DFT results

Calculations on a (210)-oriented surface of HfSi (Pnma, #62) (outer planes as cut: Hf2/Si2/Si2/Hf2 at depths of 0.0/0.2/1.9/2.0 Å, axes: 6.9 × 3.8 × 5.2 Å) with RPBE//rev-vdW-DF2 (remark: not checked against measurements) yield a specific surface energy of 2.3 J/m2. Calculations on CF₃COOH(ads) on clean Cu(111) (coverage 1.14 × 10¹⁴ cm⁻², molecular state) with r²SCAN+rVV10 yield a min. d(O–Cu), adsorbate O to surface Cu of 2.12 angstrom, a largest change in d(O–H) from the free to the adsorbed molecule of 0.033 angstrom, a largest change in d(C–O) from the free to the adsorbed molecule of -0.032 angstrom and a largest change in d(C–F) from the free to the adsorbed molecule of -0.004 angstrom. Calculations on a substrate-free HfO₂ film 8 cation layers thick, cut parallel to the (110) plane of the tetragonal P42/nmc crystal (indices based on a 3.6 × 3.6 × 5.2 Å unit cell, F substituted for 2 O per 26 Å² on each face, 2 F per O removed) with HSE06 on r²SCAN+rVV10 geometries (remark: not checked against measurements) yield a bulk energy difference ΔE, parent phase minus monoclinic (P21/c) phase of 154.7 meV per cation. Calculations on the reaction In* + F* + CH3OH(g) → In(OCH3)* + HF(g) at a top In atom (originally bonded to 3 O and 3 F) on fluorinated bixbyite In2O3(111), with 3.4 F per nm² (1.78 nm² cell) with HSE06-D3(BJ)//r²SCAN+rVV10 (remark: not checked against measurements) yield a reaction energy of the ligand's uptake of -0.01 eV. Calculations on the inversion domain boundary of the type IDB* on (10-10) in BeO (P6₃mc, #186) (biaxially compressed by 2% in the plane, recurring with a period of 30 Å) with TASK on r²SCAN geometries (remark: not checked against measurements) yield a theoretical band gap reduction of 0.043 eV, a valence band maximum relative to that of the perfect crystal of 0.035 eV and a conduction band offset relative to the perfect crystal (positive upward) of -0.008 eV. Calculations on an isolated pair of neutral Cl and Fe atoms (lowest electronic state found, relative to the separate atoms) with scalar-relativistic LDA (remark: not checked against measurements) yield an energy relative to the separated atoms at R = 1.1 Å of 35.16 eV, an energy relative to the separated atoms at R = 1.2 Å of 20.80 eV, an energy relative to the separated atoms at R = 1.3 Å of 11.32 eV, an energy relative to the separated atoms at R = 1.4 Å of 5.059 eV, an energy relative to the separated atoms at R = 1.5 Å of 0.980 eV and an energy relative to the separated atoms at R = 1.6 Å of -1.606 eV. With r²SCAN+rVV10, we obtain for the hydroxylated (0001) surface of α-Al₂O₃, carrying 15.3 bridging OH per nm², with 2.9 HCl per nm² adsorbed (surface unit cell of 1.37 nm²) a back-bond scission count per cell of 0.0. With r²SCAN+rVV10//rev-vdW-DF2, we obtain for the reaction Rh(C2H4)2(acac)* → Rh(CH3C(O)CHC(CH2)O)(C2H4)2* + H* on Rh(211) (acac: acetylacetonate) (remark: this method puts whole depositions too far uphill; the slab's lower magnetic state isn't used) a reaction energy with each species adsorbed separately of -1.52 eV.